When a single Si vacancy in the near-interface region of SiO2 on (111)-oriented Si (1.5 Å into the Si from interface 2, at a site bonded to 4 Si) is calculated with r²SCAN (remark: one site in one model; one charge is only metastable; the defect moves or rebonds away from this site; includes a wider rearrangement of the stack; the same calculation in HSE06 missed its lab check), the +1/0 trap level above the silicon valence band edge is -0.30 eV.
We ran HISS on an O vacancy near the interface of HfO2/SiO2 on Si(001) (3.6 Å into the amorphous HfO2 from interface 3, the second interface of SiO2 with HfO2, at a site bonded to 3 Hf) (remark: one site in one model; a metastable level in HSE06; the same calculation in HSE06 missed its lab check) and found that its +1/0 trap level above the silicon valence band edge is 0.69 eV.
We ran TASK on a regular Si-Si bond with added NH near the interface of Si4O5N2 on Si(001) (0.1 Å into the amorphous Si4O5N2 from interface 2) (remark: one site in one model; one charge is only metastable; a lower structure may be missing; the passivant doesn't stay bonded at the defect; the defect moves or rebonds away from this site; the same calculation in HSE06 missed its lab check) and found that its +2/0 trap level above the silicon valence band edge is -0.91 eV and its +1/0 trap level above the silicon valence band edge is -1.57 eV.